Formula & Space group & System & experimental value & Theory & Result \\
\hline
TiGeSi2O8 & Immm, orthorhombic & - & - & MACE-MPA-0 (machine-learned potential) & formation energy -2.59 eV atom⁻¹ \\
In3GaN4 & Cm, monoclinic & under biaxial strain of +1.2% in the (100) plane & - & GGA-PBEsol & ΔE vs. the undeformed cell 3.315 meV/atom; average of the two in-plane principal stresses (tension taken as positive) 3.160 GPa \\
2H-tungsten diselenide & - & under biaxial strain of +1% in the (0001) plane & unstrained WSe2 (2H, P63/mmc): a = 3.286 Å; unstrained WSe2 (P63/mmc): density 9.32 g/cm³ & PBE+D3(BJ) & unit-cell parameter a 3.314 angstrom; lattice parameter c 12.74 angstrom; calculated density 9.370 g/cm³; mean distance to the closest neighbouring atom 2.542 angstrom; minimum first-shell coordination distance d_min of W 2.542 angstrom; longest center-to-vertex distance in the W coordination polyhedron 2.542 angstrom \\
CaMgPt6O8 & Pm-3, cubic & - & - & DFT-LDA & volume 11.5 Å³ per atom \\
SnGeBi2Te5 & R3m, rhombohedral & - & - & rev-vdW-DF2 & unit-cell parameter a 4.350 angstrom; lattice parameter c 54.65 angstrom; calculated density 6.940 g/cm³; mean distance to the closest neighbouring atom 3.030 angstrom \\
B1 cesium iodide & - & +3% (111) biaxial strain, out-of-plane dimension fixed & - & GGA-PBEsol & mean distance to the closest neighbouring atom 3.893 angstrom; minimum first-shell coordination distance d_min of Cs 3.893 angstrom; longest center-to-vertex distance in the Cs coordination polyhedron 3.893 angstrom \\
tin nitride & P31c, trigonal & -2.4% strain applied along the [1-100] axis & unstrained Sn3N4 (γ, spinel, Fd-3m): density 7.42 g/cm³ & GGA-PBEsol & unit-cell parameter a 8.964 angstrom; lattice parameter c 6.633 angstrom; calculated density 5.836 g/cm³; mean distance to the closest neighbouring atom 2.027 angstrom; minimum first-shell coordination distance d_min of Sn 2.019 angstrom; longest center-to-vertex distance in the Sn coordination polyhedron 2.063 angstrom \\
ZrTi3O8 & C222, orthorhombic & - & - & GFN1-xTB (tight binding) & volume 10.8 Å³ per atom \\
SnAl2 & Immm & at 3 GPa & - & GGA-PBE & calculated band gap E_g 0.00 eV \\
ReSSe & P-6m2 & - & - & PBE+D3(BJ) & electronic DOS in a window of about ±0.2 eV centered on the Fermi energy 0.873 states/eV per atom \\
Ga3AlN4 & P3m1, trigonal & - & - & GGA-PBEsol & lowest Γ-point phonon frequency excluding acoustic modes (imaginary reported as negative) 107.2 1/cm \\
W3Ta3PtAg & Pmmm, orthorhombic & - & - & PET-MAD-S 1.6 (machine-learned potential) & volume 16.6 Å³ per atom \\
Y3Al4N7 & C2/m, monoclinic & - & - & GGA-PBEsol & volume 11.3 Å³ per atom \\
HfZrN2 & C2/m, monoclinic & -1.2% strain applied along the [010] axis & - & CHGNet 0.3.0 (machine-learned potential) & volume 11.9 Å³ per atom \\
LiAuO & Fddd, orthorhombic & - & - & r²SCAN & formation energy -0.99 eV atom⁻¹ \\
BaCd2CSe & P3m1, trigonal & - & - & GGA-PBEsol & volume 23.1 Å³ per atom \\